DFT results

Formula  Symmetry  Functional  Remark  Result
Y2NbIr4Si3  P-4m2  r²SCAN  -  n(Si 3p) per atom summed over filled states 2.9; silicon 3p band centre (filled states only, Fermi level at zero) -4.26 eV
Cs2InTiCl6  Immm  r2SCAN+U+rVV10 shifted to the HSE06 gap  -  RI (long-wavelength limit) 1.90; electronic dielectric constant 3.62; refractive index at 589 nm 2.01; threshold energy for direct absorption of 1 per micrometer 2.60 eV; calculated offset of the absorption onset above the band gap 0.11 eV; threshold energy for direct absorption of 10 per micrometer 3.55 eV
Ra3Cm2MoO9  #164  r²SCAN  -  average electron effective mass 1.40 m_e
K5NbO4Cl2  #38  r²SCAN  -  average electron effective mass 0.60 m_e
LuFe6Ge6  #191  r²SCAN  metallic, and in good metals electrons carry most of the heat  B/G 1.55; P-wave velocity VP 5.33 km s⁻¹; S-wave velocity VS 3.14 km s⁻¹; Debye-averaged speed of sound 3.48 km s⁻¹; Debye temperature θD 429 K; minimum lattice thermal conductivity 1.1 W/m·K
Hf2CoRh  #123  r²SCAN  -  unscreened free-carrier plasma energy ħω_p 5.15 eV; minimum Drude plasma frequency over polarization directions 4.67 eV; first (lowest) plasmon energy 13.09 eV; solar energy absorption of an opaque layer 46 %; visible transmittance T_vis at a film thickness of 10 nm 31 %; hyperbolic bandwidth 0.00 eV
CaRhZnSi2  #119  r²SCAN  -  ⟨V_Bader⟩(Ca) 12.9 Å^3; ⟨V_Bader⟩(Rh) 21.0 Å^3; ⟨V_Bader⟩(Zn) 14.1 Å^3; ⟨V_Bader⟩(Si) 18.1 Å^3
IrPd3Ga4  #146  r²SCAN  -  ε2 at 0.5 eV excluding the intraband (Drude) term 56; ε2 at 0.75 eV excluding the intraband (Drude) term 29; ε2 at 1 eV excluding the intraband (Drude) term 16; ε2 at 1.25 eV excluding the intraband (Drude) term 18; ε2 at 1.5 eV excluding the intraband (Drude) term 19; ε2 at 2 eV excluding the intraband (Drude) term 16